Calculated properties

Within HSE06 hybrid DFT, Bi<sub>24</sub>O<sub>37</sub> (space group P1) is found to have a computed VBM–CBM gap of 2.2 eV.
Zr3V2MnGe3 (space group Pmmn) was studied in r2SCAN meta-GGA, where its mass per unit volume equals 6.96 g/cc, its formation energy with respect to competing phases equals 10 meV atom⁻¹, its cohesive energy equals 5.32 eV per atom and its electronic DOS g(E<sub>F</sub>) equals 0.38 per eV per atom.
Within r2SCAN+rVV10, a neutral Te vacancy defect (Vac<sub>Te</sub>) in Cu<sub>2</sub>Ga<sub>2</sub>Te<sub>3</sub>S (space group C2) is found to have a vacancy-induced change in total magnetic moment of 0.00 μB.
W<sub>26</sub>Cu (space group Im-3m) (no spin) was studied in r2SCAN meta-GGA, where its mass per unit volume equals 18.84 g/cc, its cohesive energy equals 7.75 eV per atom and its electronic DOS g(E<sub>F</sub>) equals 0.474 per eV per atom.
Within PBEsol against the same mixture relaxed again, Zr36Ni11N12Po (space group Pmm2) (compare: mixture) is found to have an energy above the competing phase assemblage at the GGA-PBEsol level of 23 meV atom⁻¹.
lanthanum monosilicide (LaSi) (space group I4<sub>1</sub>/amd) was studied in r2SCAN+rVV10, where its net spin moment equals 0.0 μ_B/atom.
The (110) surface of Sr2ZrSnSi2O10 (space group P-1) (against: GaN) was studied in HSE06, as a correction to r2SCAN, where its HSE06 ionisation potential (IP) equals 7.59 eV and its HSE06 electron affinity equals 1.80 eV.
A Na self-interstitial (Na<sub>i</sub>) in Na<sub>8</sub>Si<sub>7</sub>O<sub>18</sub> (space group R-3m) was studied in r2SCAN meta-GGA, where its binding energy of a single interstitial Na atom equals -2.29 eV, its voltage for inserting one sodium atom equals -2.29 V, its relaxation volume Ω<sub>rel</sub> of an interstitial sodium atom equals 11.8 Å3, its change in total magnetization of the cell upon insertion of one Na atom equals 0.00 μB and its Na intercalation onset voltage equals -2.29 V.
K<sub>4</sub>Sn<sub>2</sub>GeSi (space group I-4) was studied in r2SCAN meta-GGA, where its mass per unit volume equals 2.98 g/cc, its formation energy with respect to competing phases equals 11 meV atom⁻¹ and its cohesive energy equals 2.59 eV per atom.
Hg<sub>2</sub>Mo<sub>3</sub>I<sub>7</sub>Cl (space group P-1) was studied in r2SCAN+rVV10, where its ΔE<sub>f</sub> equals -0.4 eV per atom.
Rb<sub>2</sub>MgSnO<sub>4</sub> (space group I-4) was studied in derived from HSE06, and from the study of self-trapping (r2SCAN, with the carrier's self-interaction removed), with any spin-orbit correction, where its computed energy gap, corrected for any spin-orbit coupling, minus the depth of the self-trapped hole (STH) state measured from the VBM equals 2.41 eV.
Within r2SCAN meta-GGA, K<sub>4</sub>CaF<sub>6</sub> (space group R-3c) is found to have a mass per unit volume of 2.63 g/cc, a formation energy with respect to competing phases of 29 meV atom⁻¹ and a cohesive energy of 4.24 eV per atom.
The (111) surface plane of Pt<sub>2</sub>CuIn (space group P4/mmm) was studied in the study of adsorption in HSE06 (starting from r2SCAN's structures), where its DFT-HSE06 adsorption energy of atomic hydrogen equals -0.69 eV.
Within r2SCAN meta-GGA, fluorite-type nickel disilicide is found to have an average vacancy-set energy of 0.70 eV.
The (21-31) surface plane of InGaTeO<sub>6</sub> (space group P321) was studied in r2SCAN meta-GGA (remark: may be polar), where its E<sub>surf</sub> equals 1.6 J/m^2.
Within HSE06 hybrid DFT, gallium nitride (GaN) (space group P6cc) is found to have a computed VBM–CBM gap of 3.0 eV. Experiment gives GaN (wurtzite, P63mc) a band gap of 3.39 eV (298 K).
Within r2SCAN meta-GGA, Li<sub>4</sub>WO<sub>5</sub> (space group P-1) is found to have an absolute ratio of negative- to positive-Grüneisen mode contributions to thermal expansion at 300 K, calculated with r²SCAN of 0.00 %.
Ca<sub>4</sub>Bi<sub>2</sub>O (space group I-42d) was studied in r2SCAN meta-GGA, where its compression modulus equals 30 GPa.
Within HSE06 hybrid DFT, Sr(HS<sub>2</sub>)(SH) (space group P2<sub>1</sub>) is found to have a computed VBM–CBM gap of 2.6 eV.
The (10-12) surface plane of WCo<sub>5</sub> (space group P6<sub>3</sub>/mmc) was studied in r2SCAN meta-GGA, where its E<sub>surf</sub> equals 2.8 J/m^2.
Within r2SCAN+rVV10, AgCd<sub>2</sub>InS<sub>4</sub> (space group Pmn2<sub>1</sub>) is found to have a computed VBM–CBM gap of 1.2 eV.
Zr<sub>6</sub>Hg<sub>6</sub>C<sub>5</sub> (space group P-3m1) was studied in r2SCAN meta-GGA, where its mass per unit volume equals 10.06 g/cc, its formation energy with respect to competing phases equals 9 meV atom⁻¹, its cohesive energy equals 5.05 eV per atom and its electronic DOS g(E<sub>F</sub>) equals 0.28 per eV per atom.
Within r2SCAN+U, schafarzikite-type CoAs<sub>2</sub>O<sub>4</sub> is found to have a fully quasiharmonic direction-averaged coefficient of linear thermal expansion at 300 K (r²SCAN+U) of 10.4 ppm/°C and an absolute ratio of negative- to positive-Grüneisen mode contributions to thermal expansion at 300 K, calculated with r²SCAN+U of 1 %.
V4Mn3Al (space group Im-3m) was studied in r2SCAN meta-GGA, where its mass per unit volume equals 5.97 g/cc, its formation energy with respect to competing phases equals 97 meV atom⁻¹, its cohesive energy equals 4.17 eV per atom and its electronic DOS g(E<sub>F</sub>) equals 0.87 per eV per atom.